1. cubic perovskite SrSiO3, Ir_Si defect, doped with 12.5% iridium: r2SCAN meta-GGA lattice parameter a 3.699 Å, average bond length at the dopant site (6 nearest neighbors) 1.983 Å, relative change in mean atomic volume 3.458 %
2. TiCo3Al2 (Cmmm): r2SCAN meta-GGA lattice parameter a 4.082 Å, b-axis length 12.24 Å, unit-cell parameter c 5.740 Å, ρ_calc 6.452 g/cm^3, average nearest-neighbour interatomic distance 2.477 Å, separation of the closest pair of atoms 2.468 Å
3. MgSn3Zn4O8 (Pm): r2SCAN+D3(BJ) lattice parameter a 6.740 Å, b-axis length 4.120 Å, unit-cell parameter c 8.951 Å
4. C40 MoSi2, Rh_Si defect, substituted fraction x = 1/18: r2SCAN meta-GGA lattice parameter a 4.646 Å, unit-cell parameter c 6.494 Å, average bond length at the dopant site (10 nearest neighbors) 2.616 Å, relative change in mean atomic volume 1.355 %
5. Co3Se4O10Cl2 (C2/m): r2SCAN meta-GGA lattice parameter a 7.241 Å, b-axis length 13.96 Å, unit-cell parameter c 5.864 Å
6. Bi2Ge3O9 (P63/m), Re substituting for Bi, 1 in 4: HSE06 hybrid DFT lattice parameter a 6.915 Å, unit-cell parameter c 9.959 Å, average bond length at the dopant site (3 nearest neighbors) 1.955 Å, relative change in mean atomic volume -4.349 %
7. YWN3 (C2/m): HSE06 hybrid DFT lattice parameter a 13.71 Å, b-axis length 3.536 Å, unit-cell parameter c 5.905 Å, ρ_calc 7.316 g/cm^3, average nearest-neighbour interatomic distance 1.943 Å, conventional-cell β 92.89 degrees
8. Sr3Ga3Ge2TaO14 (P321): r2SCAN meta-GGA lattice parameter a 8.397 Å, unit-cell parameter c 5.117 Å
9. Ba2RuRhGe2 (P-4m2), Pt substituting for Rh, 1 in 4: DFT (PBEsol) lattice parameter a 4.274 Å, average bond length at the dopant site (4 nearest neighbors) 2.515 Å, relative change in mean atomic volume 0.410 %
10. SrCa2ZnO4 (Cmcm), Ga_Zn defect, doped with 16.7% gallium: r2SCAN meta-GGA lattice parameter a 3.400 Å, b-axis length 11.44 Å, unit-cell parameter c 11.70 Å, average bond length at the dopant site (4 nearest neighbors) 1.888 Å, relative change in mean atomic volume 1.045 %
11. Y2Sc3InN6 (Pmmm), Mg_In defect, substituted fraction x = 1/4: r2SCAN meta-GGA lattice parameter a 3.296 Å, b-axis length 4.649 Å, unit-cell parameter c 9.929 Å, average bond length at the dopant site (6 nearest neighbors) 2.396 Å, relative change in mean atomic volume -0.440 %
12. rhombohedral Al4C3 (R-3m), Na substituting for Al (1-fold site), 25% Na: r2SCAN meta-GGA lattice parameter a 3.434 Å, unit-cell parameter c 27.17 Å, mean dopant–nearest-neighbour distance 2.464 Å, relative change in mean atomic volume 15.34 %
13. Mg2AgGaSe4 (I-42m): HSE06 hybrid DFT lattice parameter a 6.019 Å, unit-cell parameter c 11.38 Å, ρ_calc 4.368 g/cm^3, average nearest-neighbour interatomic distance 2.490 Å, mean interatomic distance between magnesium and its 4 nearest neighbouring atoms 2.575 Å
14. ordered Cd0.25Hg0.75Se (I-42m), Zn_Cd defect, substituted fraction x = 1/4: r2SCAN meta-GGA lattice parameter a 6.184 Å, unit-cell parameter c 12.13 Å, average bond length at the dopant site (4 nearest neighbors) 2.483 Å, relative change in mean atomic volume -1.513 %
15. TaCr2 (Fd-3m), Mo_Cr defect, substituted fraction x = 1/16: r2SCAN meta-GGA lattice parameter a 6.929 Å, average bond length at the dopant site (6 nearest neighbors) 2.505 Å, relative change in mean atomic volume 1.551 %
16. Ag2CuSiS4 (I-4), Sb_Cu defect, substituted fraction x = 1/4: DFT (PBEsol) lattice parameter a 5.548 Å, unit-cell parameter c 10.53 Å, average bond length at the dopant site (4 nearest neighbors) 2.605 Å, relative change in mean atomic volume 3.954 %
17. MgSc2Ir (Fm-3m), Hf_Sc defect, substituted fraction x = 1/16: r2SCAN meta-GGA lattice parameter a 6.674 Å, average bond length at the dopant site (8 nearest neighbors) 2.858 Å, relative change in mean atomic volume 0.030 %
18. BaCdOSe (P63mc): HSE06 hybrid DFT lattice parameter a 4.294 Å, unit-cell parameter c 12.77 Å
19. TiMoAlN (P-3m1): r2SCAN meta-GGA lattice parameter a 2.915 Å, unit-cell parameter c 13.96 Å
20. BaPtBiO6 (P312): r2SCAN meta-GGA lattice parameter a 5.446 Å, unit-cell parameter c 5.763 Å
21. ordered Hg0.6Zn0.4Te (Cm), vanadium substitutional on Zn, substituted fraction x = 1/6: r2SCAN meta-GGA lattice parameter a 7.830 Å, b-axis length 22.52 Å, unit-cell parameter c 4.555 Å, average bond length at the dopant site (4 nearest neighbors) 2.719 Å, relative change in mean atomic volume 0.624 %
22. Y2InN (R-3m), P_N defect, substituted fraction x = 1/7: r2SCAN meta-GGA lattice parameter a 3.589 Å, unit-cell parameter c 23.51 Å, average bond length at the dopant site (6 nearest neighbors) 2.649 Å, relative change in mean atomic volume 3.369 %
23. Ag8Cu (P-3m1): r2SCAN meta-GGA lattice parameter a 2.890 Å, unit-cell parameter c 20.76 Å
24. wolframite-type NiMoO4 (P2/c), P_Ni defect, substituted fraction x = 1/4: r2SCAN meta-GGA (remark: not the ground state; doubtful) lattice parameter a 4.579 Å, b-axis length 5.894 Å, unit-cell parameter c 4.866 Å, average bond length at the dopant site (6 nearest neighbors) 1.975 Å, relative change in mean atomic volume 4.373 %
25. MgCd2STe2 (Cm): HSE06 hybrid DFT lattice parameter a 14.73 Å, b-axis length 4.455 Å, unit-cell parameter c 6.261 Å, ρ_calc 4.782 g/cm^3, average nearest-neighbour interatomic distance 2.607 Å, conventional-cell β 114.9 degrees
26. PtNi3Al4 (I4/mmm): r2SCAN meta-GGA lattice parameter a 4.113 Å, unit-cell parameter c 11.79 Å
27. YOCl (R-3m), N substituting for O, 1 in 8: HSE06+D3 lattice parameter a 3.792 Å, unit-cell parameter c 28.34 Å, average bond length at the dopant site (4 nearest neighbors) 2.305 Å, relative change in mean atomic volume 0.755 %
28. In4Al4As5Sb3 (Cm), Si_Al defect (site 1 of 4), doped with 12.5% silicon: r2SCAN meta-GGA lattice parameter a 28.02 Å, b-axis length 4.320 Å, unit-cell parameter c 7.412 Å, average bond length at the dopant site (4 nearest neighbors) 2.504 Å, relative change in mean atomic volume 0.102 %
29. ordered Ga0.5Al0.5Sb (C222): r2SCAN meta-GGA lattice parameter a 3.139 Å, b-axis length 7.727 Å, unit-cell parameter c 7.741 Å
30. BeCdSe2 (Pmn21), B_Be defect, substituted fraction x = 1/8: r2SCAN meta-GGA lattice parameter a 3.879 Å, b-axis length 8.217 Å, unit-cell parameter c 5.567 Å, average bond length at the dopant site (4 nearest neighbors) 2.125 Å, relative change in mean atomic volume -0.439 %
31. AuSnBi (P3m1): r2SCAN meta-GGA lattice parameter a 4.282 Å, unit-cell parameter c 5.121 Å
32. Cu2VS4 (P-42m): r2SCAN+D3(BJ) lattice parameter a 5.357 Å, unit-cell parameter c 4.928 Å, ρ_calc 3.596 g/cm^3, average nearest-neighbour interatomic distance 2.194 Å, mean interatomic distance between sulfur and its 3 nearest neighbouring atoms 2.229 Å